Relaxed structures from a DFT study of interstitial Co at the 90° Shockley partial in Si (Fd-3m)

They can include metastable forms and reference structures, such as a clean host or a free molecule. Learned potentials proposed many of the starting structures, and made any amorphous part.

The defect in the dipole's cell (CoSi576, charge -1), relaxed in r2SCAN:
577
Lattice="18.8433 -18.9121 -0.0004 21.0148 18.9121 -0.0003 0 0 15.3992" pbc="T T T"
Si 16.447 -12.995 0.027
Si 23.073 -12.996 0.037
Si 18.662 -12.208 0.026
Si 25.248 -12.162 0.036
Si 11.926 -9.851 0.022
Si 7.472 -6.641 0.048
Si 9.707 -5.785 0.04
Si 30.707 5.806 0.049
Si 32.943 6.661 0.034
Si 26.249 9.067 0.011
Si 28.486 9.877 0.039
Si 15.168 12.162 0.012
Si 21.751 12.208 0.02
Si 17.342 12.991 0.015
Si 23.964 13.003 0.034
Si 17.246 15.344 0.047
Si 20.99 -16.156 0.072
Si 16.541 -15.355 0.055
Si 9.7 -3.369 0.059
Si 31.775 -2.881 0.105
Si 5.063 -2.743 0.088
Si 37.942 -0.398 0.103
Si 2.453 0.397 0.131
Si 35.691 0.399 0.104
Si 35.344 2.756 0.058
Si 8.645 2.897 0.123
Si 30.717 3.389 0.075
Si 4.326 3.563 0.085
Si 23.867 15.362 0.065
Si 19.419 16.156 0.056
Si 4.72 -0.39 0.224
Si 31.327 -0.602 0.5
Si 9.097 0.62 0.521
Si 11.364 0.628 1.421
Si 29.107 -0.597 1.572
Si 15.749 -0.399 1.706
Si 26.449 -3.579 1.846
Si 13.152 -3.474 1.824
Si 19.908 -3.543 1.847
Si 28.667 -2.888 1.838
Si 15.453 -2.744 1.827
Si 22.451 -0.391 1.81
Si 18.012 0.39 1.785
Si 24.729 0.393 1.794
Si 18.283 2.739 1.831
Si 11.774 2.91 1.785
Si 13.989 3.596 1.81
Si 15.294 -9.839 1.921
Si 21.946 -9.845 1.92
Si 28.519 -9.8 1.875
Si 17.525 -9.056 1.914
Si 24.143 -9.037 1.916
Si 30.74 -6.791 1.876
Si 17.563 -6.693 1.879
Si 24.17 -6.692 1.884
Si 32.926 -5.998 1.946
Si 13.086 -5.855 1.876
Si 19.797 -5.903 1.879
Si 26.376 -5.919 1.869
Si 22.146 -2.738 1.851
Si 24.983 2.745 1.86
Si 20.519 3.541 1.853
Si 27.283 3.475 1.878
Si 14.049 5.936 1.852
Si 20.629 5.898 1.878
Si 27.338 5.861 1.905
Si 16.256 6.701 1.869
Si 22.858 6.698 1.895
Si 9.682 6.797 1.864
Si 16.277 9.046 1.903
Si 22.895 9.062 1.918
Si 11.904 9.806 1.874
Si 18.476 9.845 1.909
Si 25.123 9.858 1.932
Si 18.441 12.2 1.937
Si 20.638 12.998 1.948
Si 17.687 -16.144 1.987
Si 19.884 -15.351 1.994
Si 13.09 -13.015 1.962
Si 19.781 -12.995 1.957
Si 15.316 -12.21 1.95
Si 21.979 -12.2 1.957
Si 10.813 -9.024 1.951
Si 10.828 -6.619 1.953
Si 6.314 -5.872 1.972
Si 32.881 -3.672 1.994
Si 6.244 -3.504 2.002
Si 35.004 -2.769 1.979
Si 8.468 -2.646 2.017
Si 39.02 0.407 2.027
Si 31.962 2.66 2.021
Si 5.429 2.769 2.021
Si 34.178 3.526 1.984
Si 7.56 3.66 2.034
Si 7.503 5.991 1.967
Si 29.593 6.638 1.965
Si 29.606 9.043 1.957
Si 25.103 12.226 1.955
Si 20.535 15.354 1.978
Si 22.731 16.152 1.995
Si 1.412 -0.4 2.061
Si 34.673 -0.412 2.063
Si 5.802 0.422 2.174
Si 32.423 0.324 2.297
Si 8.084 -0.309 2.372
Si 12.375 -0.305 3.42
Si 14.668 0.403 3.601
Si 12.027 -2.646 3.739
Si 19.109 -0.403 3.713
Si 25.851 -0.39 3.701
Si 28.188 0.295 3.669
Si 21.376 0.398 3.739
Si 14.995 2.746 3.727
Si 10.769 3.76 3.735
Si 18.64 -9.841 3.844
Si 25.228 -9.823 3.845
Si 14.17 -9.047 3.842
Si 20.855 -9.048 3.841
Si 27.425 -9.046 3.803
Si 14.201 -6.667 3.805
Si 20.894 -6.689 3.808
Si 27.437 -6.726 3.793
Si 29.656 -6.045 3.794
Si 16.457 -5.903 3.799
Si 23.111 -5.882 3.807
Si 29.684 -3.742 3.772
Si 16.56 -3.54 3.759
Si 23.223 -3.524 3.775
Si 18.824 -2.753 3.768
Si 25.446 -2.728 3.764
Si 28.415 2.661 3.801
Si 21.617 2.752 3.772
Si 17.216 3.536 3.756
Si 23.878 3.538 3.787
Si 17.32 5.893 3.791
Si 23.971 5.905 3.813
Si 10.775 6.065 3.779
Si 12.993 6.747 3.782
Si 19.537 6.688 3.801
Si 26.22 6.685 3.823
Si 19.572 9.044 3.826
Si 12.996 9.07 3.808
Si 26.25 9.065 3.85
Si 15.197 9.835 3.835
Si 21.784 9.846 3.844
Si 21.001 -16.15 3.928
Si 16.553 -15.349 3.91
Si 16.455 -12.988 3.881
Si 23.08 -12.991 3.889
Si 18.669 -12.202 3.878
Si 25.253 -12.157 3.887
Si 11.931 -9.847 3.874
Si 7.471 -6.642 3.89
Si 9.705 -5.784 3.889
Si 9.696 -3.368 3.909
Si 31.838 -2.925 3.942
Si 5.069 -2.743 3.938
Si 35.359 2.757 3.914
Si 30.74 3.389 3.923
Si 4.334 3.569 3.938
Si 30.72 5.805 3.895
Si 32.951 6.666 3.887
Si 28.487 9.876 3.874
Si 15.169 12.168 3.878
Si 21.756 12.206 3.868
Si 17.346 12.991 3.867
Si 23.969 13 3.883
Si 17.251 15.343 3.903
Si 23.875 15.359 3.913
Si 19.426 16.154 3.909
Si 37.975 -0.397 3.961
Si 2.502 0.408 3.986
Si 35.729 0.402 3.967
Si 8.641 2.899 3.973
Si 4.75 -0.387 4.077
Si 31.504 -0.639 4.272
Si 9.084 0.62 4.371
Si 11.355 0.627 5.271
Si 29.406 -0.646 5.484
Si 15.751 -0.398 5.548
Si 18.015 0.39 5.62
Si 24.766 0.386 5.648
Si 11.77 2.908 5.634
Si 28.521 -9.789 5.728
Si 30.733 -6.758 5.747
Si 17.566 -6.691 5.728
Si 24.179 -6.691 5.734
Si 13.087 -5.854 5.725
Si 19.8 -5.9 5.727
Si 26.386 -5.918 5.715
Si 26.466 -3.583 5.68
Si 13.152 -3.473 5.673
Si 19.918 -3.541 5.695
Si 28.68 -2.874 5.668
Si 15.453 -2.743 5.675
Si 22.158 -2.735 5.699
Si 22.474 -0.389 5.662
Si 18.287 2.741 5.676
Si 24.988 2.743 5.706
Si 20.525 3.543 5.695
Si 27.272 3.503 5.711
Si 13.986 3.593 5.658
Si 14.048 5.932 5.699
Si 20.631 5.902 5.724
Si 27.333 5.881 5.743
Si 16.255 6.7 5.72
Si 22.863 6.696 5.738
Si 9.684 6.805 5.716
Si 11.899 9.832 5.734
Si 17.687 -16.145 5.844
Si 19.884 -15.349 5.849
Si 13.096 -13.016 5.815
Si 19.782 -12.994 5.811
Si 15.318 -12.207 5.802
Si 21.98 -12.198 5.809
Si 15.296 -9.837 5.771
Si 21.949 -9.844 5.771
Si 17.527 -9.054 5.764
Si 10.813 -9.02 5.799
Si 24.145 -9.035 5.765
Si 10.828 -6.617 5.802
Si 32.923 -5.981 5.815
Si 6.315 -5.879 5.822
Si 34.997 -2.765 5.828
Si 34.184 3.523 5.836
Si 7.505 5.995 5.819
Si 29.583 6.664 5.792
Si 16.278 9.044 5.756
Si 22.897 9.06 5.765
Si 29.602 9.058 5.796
Si 18.481 9.831 5.753
Si 25.127 9.851 5.779
Si 18.453 12.178 5.774
Si 25.104 12.222 5.806
Si 20.644 12.991 5.796
Si 20.549 15.347 5.823
Si 22.742 16.15 5.842
Si 32.867 -3.654 5.89
Si 6.243 -3.508 5.855
Si 8.466 -2.646 5.87
Si 1.45 -0.399 5.9
Si 34.674 -0.399 5.899
Si 39.079 0.415 5.857
Si 31.968 2.677 5.877
Si 5.433 2.771 5.875
Si 7.563 3.663 5.886
Si 5.801 0.424 6.039
Si 8.082 -0.309 6.231
Si 32.373 0.346 6.212
Si 12.376 -0.304 7.267
Si 14.672 0.403 7.447
Si 28.249 0.359 7.439
Si 25.913 -0.424 7.533
Si 27.453 -6.693 7.649
Si 16.454 -5.905 7.647
Si 16.558 -3.542 7.605
Si 23.232 -3.531 7.622
Si 18.82 -2.755 7.611
Si 25.468 -2.751 7.612
Si 12.027 -2.646 7.588
Co 30.513 -0.523 7.6
Si 19.094 -0.404 7.551
Si 21.352 0.402 7.565
Si 14.996 2.747 7.574
Si 28.393 2.707 7.632
Si 21.613 2.754 7.617
Si 17.22 3.535 7.603
Si 23.874 3.543 7.627
Si 10.77 3.758 7.585
Si 17.322 5.891 7.64
Si 10.776 6.063 7.627
Si 12.995 6.74 7.628
Si 16.444 -13 7.732
Si 23.082 -12.988 7.74
Si 18.66 -12.208 7.73
Si 25.256 -12.149 7.738
Si 11.929 -9.845 7.723
Si 18.635 -9.848 7.694
Si 25.235 -9.812 7.695
Si 20.851 -9.052 7.69
Si 14.166 -9.049 7.691
Si 27.432 -9.021 7.655
Si 14.2 -6.668 7.655
Si 20.892 -6.693 7.656
Si 7.472 -6.646 7.742
Si 29.665 -5.958 7.664
Si 23.108 -5.887 7.653
Si 9.705 -5.784 7.739
Si 29.658 -3.616 7.659
Si 35.846 0.395 7.738
Si 30.683 3.469 7.725
Si 23.97 5.907 7.66
Si 30.699 5.855 7.722
Si 19.539 6.69 7.652
Si 26.221 6.685 7.674
Si 32.939 6.67 7.729
Si 19.571 9.048 7.682
Si 12.999 9.06 7.65
Si 26.251 9.064 7.702
Si 15.197 9.832 7.688
Si 21.786 9.845 7.694
Si 28.489 9.87 7.726
Si 15.168 12.165 7.733
Si 21.755 12.204 7.722
Si 17.358 12.955 7.699
Si 23.968 12.999 7.735
Si 17.278 15.292 7.708
Si 19.439 16.142 7.749
Si 21.001 -16.152 7.781
Si 16.533 -15.36 7.767
Si 9.697 -3.369 7.759
Si 5.066 -2.745 7.792
Si 31.789 -2.712 7.76
Si 38.052 -0.404 7.777
Si 35.338 2.726 7.773
Si 8.644 2.897 7.824
Si 4.335 3.57 7.79
Si 23.871 15.359 7.769
Si 4.734 -0.39 7.941
Si 2.476 0.401 7.86
Si 9.091 0.619 8.223
Si 32.567 -0.542 8.476
Si 11.361 0.627 9.121
Si 15.751 -0.399 9.397
Si 24.716 0.388 9.431
Si 13.152 -3.474 9.522
Si 19.908 -3.549 9.538
Si 15.454 -2.744 9.523
Si 22.147 -2.741 9.536
Si 34.716 -0.593 9.506
Si 28.956 -0.504 9.466
Si 22.441 -0.391 9.475
Si 18.015 0.389 9.468
Si 18.287 2.739 9.525
Si 24.975 2.742 9.547
Si 11.774 2.909 9.484
Si 20.524 3.542 9.543
Si 13.989 3.593 9.508
Si 14.05 5.932 9.548
Si 15.27 -12.255 9.647
Si 15.272 -9.87 9.619
Si 21.943 -9.849 9.619
Si 28.518 -9.797 9.573
Si 17.508 -9.076 9.612
Si 10.81 -9.022 9.649
Si 24.14 -9.039 9.615
Si 30.733 -6.784 9.573
Si 17.554 -6.707 9.576
Si 24.167 -6.696 9.584
Si 13.086 -5.854 9.574
Si 19.789 -5.911 9.573
Si 26.372 -5.92 9.572
Si 26.442 -3.584 9.565
Si 35.038 -2.901 9.647
Si 28.641 -2.841 9.594
Si 27.261 3.504 9.566
Si 20.631 5.901 9.574
Si 27.328 5.88 9.602
Si 16.257 6.698 9.57
Si 22.863 6.696 9.587
Si 9.682 6.8 9.563
Si 16.279 9.042 9.606
Si 22.897 9.06 9.616
Si 11.9 9.812 9.572
Si 18.478 9.841 9.611
Si 25.127 9.852 9.63
Si 18.443 12.194 9.64
Si 17.68 -16.155 9.691
Si 19.878 -15.357 9.697
Si 19.777 -13.001 9.659
Si 21.975 -12.203 9.658
Si 10.827 -6.618 9.653
Si 32.903 -5.964 9.656
Si 6.316 -5.88 9.672
Si 32.829 -3.623 9.674
Si 6.245 -3.51 9.705
Si 8.467 -2.647 9.72
Si 31.711 2.709 9.728
Si 5.434 2.768 9.725
Si 34.057 3.412 9.673
Si 7.563 3.66 9.736
Si 34.046 5.822 9.653
Si 7.504 5.992 9.667
Si 29.583 6.655 9.658
Si 29.6 9.051 9.655
Si 25.105 12.221 9.657
Si 20.64 12.992 9.652
Si 20.536 15.347 9.68
Si 22.73 16.148 9.7
Si 1.406 -0.404 9.781
Si 39.007 0.397 9.751
Si 5.804 0.422 9.89
Si 31.104 0.436 9.945
Si 8.085 -0.31 10.081
Si 12.38 -0.305 11.118
Si 14.676 0.402 11.298
Si 27.864 0.357 11.346
Si 12.029 -2.646 11.438
Si 19.097 -0.405 11.398
Si 25.639 -0.399 11.417
Si 21.357 0.4 11.411
Si 14.998 2.745 11.424
Si 10.771 3.758 11.435
Si 18.624 -9.86 11.541
Si 25.222 -9.829 11.544
Si 14.162 -9.055 11.54
Si 20.84 -9.063 11.538
Si 27.419 -9.054 11.503
Si 14.198 -6.672 11.503
Si 20.876 -6.703 11.505
Si 27.422 -6.735 11.495
Si 29.642 -6.06 11.496
Si 16.453 -5.907 11.495
Si 23.089 -5.899 11.503
Si 29.649 -3.757 11.492
Si 16.558 -3.543 11.454
Si 23.187 -3.543 11.476
Si 18.821 -2.756 11.46
Si 25.4 -2.752 11.473
Si 28.327 2.695 11.522
Si 21.611 2.753 11.467
Si 17.222 3.531 11.453
Si 23.87 3.542 11.477
Si 17.324 5.888 11.489
Si 23.969 5.907 11.51
Si 10.776 6.063 11.476
Si 12.995 6.739 11.477
Si 19.54 6.688 11.502
Si 26.217 6.689 11.53
Si 19.572 9.046 11.532
Si 12.996 9.06 11.498
Si 15.193 9.835 11.532
Si 21.786 9.844 11.545
Si 20.998 -16.156 11.628
Si 16.501 -15.384 11.596
Si 16.424 -13.018 11.573
Si 23.076 -12.996 11.588
Si 18.644 -12.223 11.573
Si 25.25 -12.162 11.587
Si 11.923 -9.855 11.569
Si 7.472 -6.646 11.594
Si 9.706 -5.784 11.59
Si 9.698 -3.369 11.61
Si 31.762 -2.845 11.641
Si 5.066 -2.747 11.641
Si 37.825 -0.417 11.616
Si 35.486 0.339 11.584
Si 35.288 2.715 11.586
Si 4.332 3.565 11.638
Si 30.676 5.851 11.622
Si 32.928 6.654 11.582
Si 26.249 9.067 11.556
Si 28.488 9.871 11.582
Si 15.157 12.171 11.571
Si 21.755 12.205 11.573
Si 17.34 12.971 11.577
Si 23.968 12.997 11.586
Si 17.247 15.316 11.618
Si 23.871 15.356 11.617
Si 19.409 16.151 11.603
Si 2.482 0.401 11.706
Si 8.645 2.896 11.673
Si 30.639 3.463 11.666
Si 4.738 -0.392 11.789
Si 31.162 -0.593 12.081
Si 9.092 0.618 12.073
Si 11.363 0.627 12.971
Si 28.98 -0.642 13.117
Si 15.757 -0.399 13.249
Si 18.023 0.387 13.322
Si 11.774 2.909 13.334
Si 28.517 -9.8 13.425
Si 30.732 -6.793 13.429
Si 17.557 -6.699 13.427
Si 24.152 -6.71 13.432
Si 13.087 -5.856 13.424
Si 19.789 -5.908 13.426
Si 26.355 -5.946 13.417
Si 26.406 -3.615 13.396
Si 13.154 -3.474 13.371
Si 19.898 -3.548 13.396
Si 28.61 -2.93 13.387
Si 15.456 -2.744 13.373
Si 22.131 -2.743 13.4
Si 22.38 -0.39 13.365
Si 24.617 0.412 13.354
Si 18.289 2.738 13.377
Si 24.945 2.757 13.418
Si 20.525 3.54 13.396
Si 27.234 3.513 13.444
Si 13.99 3.592 13.357
Si 14.051 5.93 13.396
Si 20.631 5.9 13.426
Si 16.258 6.696 13.416
Si 22.863 6.694 13.44
Si 9.682 6.796 13.414
Si 16.279 9.039 13.449
Si 11.901 9.804 13.426
Si 17.661 -16.157 13.525
Si 19.864 -15.363 13.538
Si 13.077 -13.026 13.507
Si 19.768 -13.006 13.504
Si 15.304 -12.22 13.497
Si 21.967 -12.21 13.505
Si 21.935 -9.857 13.468
Si 15.287 -9.847 13.468
Si 17.519 -9.063 13.462
Si 24.131 -9.051 13.464
Si 10.81 -9.025 13.499
Si 10.829 -6.62 13.502
Si 32.906 -5.974 13.5
Si 6.316 -5.88 13.524
Si 34.973 -2.772 13.535
Si 38.949 0.39 13.542
Si 34.156 3.511 13.527
Si 27.317 5.887 13.465
Si 7.504 5.99 13.518
Si 29.57 6.668 13.534
Si 22.897 9.058 13.468
Si 29.596 9.061 13.517
Si 18.479 9.836 13.462
Si 25.126 9.852 13.484
Si 18.443 12.187 13.493
Si 25.104 12.221 13.509
Si 20.635 12.998 13.497
Si 20.531 15.357 13.526
Si 22.726 16.151 13.541
Si 32.836 -3.637 13.551
Si 6.244 -3.51 13.555
Si 8.467 -2.647 13.569
Si 1.368 -0.405 13.591
Si 34.555 -0.428 13.629
Si 31.925 2.679 13.567
Si 5.434 2.768 13.573
Si 7.563 3.659 13.585
Si 5.806 0.422 13.737
Si 8.087 -0.31 13.931
Si 32.28 0.334 13.881
Si 12.383 -0.305 14.968
Si 28.042 0.306 15.112
Si 14.679 0.402 15.149
Si 25.75 -0.4 15.223
Si 27.423 -6.733 15.345
Si 29.642 -6.053 15.346
Si 16.453 -5.906 15.348
Si 29.643 -3.747 15.326
Si 16.554 -3.543 15.308
Si 23.203 -3.536 15.327
Si 18.815 -2.756 15.318
Si 25.425 -2.746 15.317
Si 12.031 -2.646 15.287
Si 19.084 -0.405 15.269
Si 21.336 0.402 15.3
Si 14.998 2.747 15.276
Si 28.387 2.66 15.335
Si 21.603 2.754 15.328
Si 17.221 3.533 15.304
Si 23.86 3.548 15.348
Si 10.771 3.757 15.285
Si 17.322 5.89 15.34
Si 10.777 6.061 15.327
Si 12.997 6.735 15.327
Si 13.001 9.054 15.349
Si 18.634 -9.847 15.392
Si 25.221 -9.829 15.393
Si 14.166 -9.052 15.391
Si 20.849 -9.054 15.389
Si 27.419 -9.053 15.353
Si 14.198 -6.67 15.354
Si 20.884 -6.695 15.357
Si 23.098 -5.892 15.355
Si 23.964 5.911 15.37
Si 19.538 6.688 15.354
Si 26.215 6.688 15.392
Si 19.571 9.045 15.383
Si 15.198 9.829 15.376
Si 21.783 9.847 15.394
